First-principles data

| Formula | Symmetry | System | Functional | Result |
|---|---|---|---|---|
| CoAl | P-6m2 | (11-20) surface, 5.4 Å film | PBEsol | work function 4.2 eV |
| NaAlSTe | Pmm2 | Sb substituting for Te, 1 in 8 | r2SCAN | lattice constant a 3.825 Å; lattice constant b 4.210 Å; lattice constant c 6.974 Å; mean distance from the doped site to its 2 nearest neighbours 2.627 Å; change in volume per atom -0.060 % |